Task: estimate the PBE0-1/3 result for CSe (space group Pnma).
Answer: computed band gap 5.6 eV

Q: What does HSE06 give for ferric sulfide (space group R-3)?
A: The computed band gap is 0.0 eV.